Computed values

Ni3K2O4 (C2/c, monoclinic) by PBE+U → formation energy per atom -1.20 eV/atom
cuprostibite (dicopper antimonide) by GGA-PBEsol → formation energy per atom 0.00 eV/atom; vs experiment: formation enthalpy -2.75 kcal/mol